{"compound": "Ti2RhGa8", "space_group": "P4/mmm", "method": "r2SCAN, harmonic", "min. optical phonon freq. at Γ (DFT-r2SCAN, neg. if imag.) [1/cm]": 70, "max. phonon frequency at q = 0 (r2SCAN, without NAC) [1/cm]": 268, "r2SCAN minimum phonon frequency ω_min over cell-doubling modes (< 0 if imaginary) [1/cm]": 33, "phonon ω_min (r2SCAN, negative if imaginary, else 0) [1/cm]": 0, "upper limit of the r2SCAN phonon spectrum [1/cm]": 287, "mean phonon wavenumber at the r²SCAN level [1/cm]": 154}
{"compound": "cubic Cs2Mg2O12S3", "space_group": "P213", "method": "r2SCAN, harmonic", "min. optical phonon freq. at Γ (DFT-r2SCAN, neg. if imag.) [1/cm]": 56, "max. phonon frequency at q = 0 (r2SCAN, without NAC) [1/cm]": 1221, "r2SCAN minimum phonon frequency ω_min over cell-doubling modes (< 0 if imaginary) [1/cm]": 43, "phonon ω_min (r2SCAN, negative if imaginary, else 0) [1/cm]": 0, "upper limit of the r2SCAN phonon spectrum [1/cm]": 1234, "mean phonon wavenumber at the r²SCAN level [1/cm]": 470}